When hydrolytic Si–N scission by the acid H3O⁺(aq) in a Si(OH)3-NHSiH3 cluster representing silicon nitride (plus 3 explicit H2O, etchant conc. 1 M, proceeding associatively on a path other than the lowest found) is calculated with ωB97M-V/C-PCM//B3LYP-D4 (remark: this method missed its lab check; ωB97M-V's Si-N barriers are far below those from measured etch rates), the Gibbs energy barrier at 25 °C (largest rise from the reactants or any minimum reached first) is 43.7 kJ/mol.